Calculated properties

r2SCAN ΔSCF on r2SCAN+rVV10 geometries run on Ru(0001) with 1 ML of H in fcc sites, I atom (bonded to 3 Ru of the surface) of reacted SiI4 (split into I3Si (on Ru) and I (on Ru)), adsorbed at a surface density of 0.99 × 10¹⁴ per cm² (remark: its lab check passed, but had no case like this; other products may be lower) finished: I 3d5/2 core-electron binding energy (CEBE) from EF on a scale anchored to one measured line = 619.47 eV
ωB97M-V//ωB97X-D3(BJ) run on gaseous Al(nBu)Cl2, name: butyldichloroaluminium finished: weight of C-centered 2p orbitals in the vertical-ionization hole orbital = 57 %, weight of Cl-centered 3p orbitals in the vertical-ionization hole orbital = 20 %, weight of H-centered 1s orbitals in the vertical-ionization hole orbital = 13 %, weight of Al-centered 3s orbitals in the vertical-ionization hole orbital = 4 %, √⟨r²⟩ of the orbital emptied upon vertical ionization = 2.0 Å
RPBE run on N dangling bond with three Ga back bonds close to the interface of Al2O3 on (0001) GaN, 1.1 Å into the GaN from interface 2, the N face, (000-1), of GaN against Al2O3, total charge 0, reaction: N• + H2 → N-H + H (remark: one path at one site in one model; the start was held apart, and is no minimum; the released atom ends up bonded, not free; a doubtful saddle; no saddle lies above both ends; not checked against measurements) finished: energy barrier from the initial state to the transition state = 0.00 eV
r2SCAN+rVV10//rev-vdW-DF2 run on CH3CH(CH3)CH3 adsorbed on the Al/Rh termination of RhAl(110) (remark: the same calculation in rev-vdW-DF2 missed its lab check) finished: surface binding energy of the adsorbate, Eb (negative if bound) = -0.58 eV, formation energy relative to CH4(g) and H2(g) = 1.58 eV
r2SCAN+rVV10 run on a single Au adatom on Cu(100), unreacted with the surface (remark: this method missed its lab check) finished: E_bind vs. free atom (> 0 if bound) = 3.78 eV
rev-vdW-DF2 run on Al(N(CH3)2)2I surface species on the (Al,Sc)-terminated Al3Sc(111) facet (remark: this method missed its lab check; some starts fell apart, so it may be short-lived) finished: surface binding energy of the adsorbate, Eb (negative if bound) = -2.20 eV, ΔE_form, energy zero set by solid Al and CH4, NH3, HI and H2 gases = 0.09 eV
r2SCAN ΔSCF on r2SCAN+rVV10 geometries run on clean Si(100)-p(2×2) surface with asymmetric dimers, surface Si atom (bonded to 3 Si, and to Pt of the adsorbate; 0.2 Å below the adsorbate-free surface's top heavy atom) beside reacted Pt(MeCp)Me3 (split into C8H13Pt (on Si) and CH3 (on Si)), adsorbed at a surface density of 0.85 × 10¹⁴ per cm² (remark: its lab check passed, but had no case like this; other products may be lower) finished: Si 2p3/2 core ionization energy (relative to the vacuum level of the surface with no adsorbate, calibrated using one experimental peak) = 103.72 eV, Si 2p3/2 BE shift from the substrate signal = -0.52 eV, initial-state contribution to the substrate-referenced silicon 2p3/2 binding-energy shift = -0.47 eV, final-state term of ΔEB(Si 2p3/2) relative to the substrate peak = -0.05 eV
transition-state theory on optB88-vdW//r2SCAN+rVV10 run on W(110) (clean surface), reaction HfCl4 → HfCl3* + Cl* at a full inhibitor layer of benzotriazole (bound by benzotriazole → C6H5N3*; 2.0 per nm²), less one molecule per cell,, lateral cell area 1.48 nm², under 10 Pa of gas (remark: not checked against measurements; with estimated vibrations) finished: Arrhenius activation energy of the reaction from the adsorbed state at 250 °C = 0.50 eV, log10 of the forward rate constant from the adsorbed state (s⁻¹) at 250 °C = 8.3, decadic logarithm of the reverse reaction rate constant, k in s⁻¹, at 250 °C = 12.6, lg(rf / s⁻¹) per site, reverse reaction excluded, T = 250 °C = 4.1